When layered hexagonal (held flat) AlN with Sc on 37.5% of the cation sites (stress-free, one quasi-random Al30Sc18N48 cell) is calculated with DFT-PBEsol (remark: not checked against measurements), the energy referenced to the wurtzite polymorph is 22.2 meV per formula unit.
When an O atom (bonded to 3 In and 1 Zn at 2.00 to 2.26 Å) in a-InGaZnO (In:Ga:Zn = 5:1:6) (sample 4, generated by quenching, no defect introduced) is calculated with HSE06 on r²SCAN geometries (remark: such values missed their lab check; a learned potential made the glass), the ¹⁷O NMR quadrupolar coupling parameter C_Q is -1.81 MHz.
We ran scalar-relativistic MP2 on an isolated pair of neutral N and Kr atoms (lowest electronic state found, spin-unrestricted) (remark: unlike r2SCAN's) and found that its excess of α over β electrons at an interatomic distance of 0.3 Å is 3.
When zinc blende GaN with Sc on 33.3% of the cation sites (stress-free, one quasi-random Ga32Sc16N48 cell) is calculated with r²SCAN+rVV10, the lattice parameter a is 4.614 Å.